Computed values

According to RPBE ΔSCF on r2SCAN+rVV10 geometries, a surface Ru atom (bonded to O and 9 Ru, and to In of the adsorbate; 1.2 Å below the adsorbate-free surface's top heavy atom; one of 3 alike) beside reacted InCl3 (split into In (on Ru) and 3 × Cl (on Ru)) on Ru(0001) with a quarter monolayer of atomic oxygen adsorbed at hcp hollows in a (2×2) arrangement (coverage 0.99 per nm²) (remark: its lab check passed, but had no case like this; other products may be lower) has a BE(Ru 3d5/2) relative to the Fermi edge with single-line experimental calibration of 280.01 eV and a XPS chemical shift of Ru 3d5/2 from the substrate component of 0.01 eV.